DFT results

TiSi2 deposition via TiBr4(g) + 2 SiCl4(g) + 6 H2(g) → TiSi2(s) + 4 HBr(g) + 8 HCl(g) was studied in ωB97M-V with measured sublimation enthalpies and rev-vdW-DF2's formation energy of the solid (remark: this method missed its lab check), where its reaction enthalpy at 298 K equals 8.03 eV.
the reaction Ni(PF3)4(g) + 1/2 [AlCl3]2(g) + 3/2 H2(g) → NiAl(s) + 4 PF3(g) + 3 HCl(g) was studied in CCSD(T) with measured sublimation enthalpies and rev-vdW-DF2's formation energy of the solid, where its reaction enthalpy at 298 K equals 4.35 eV.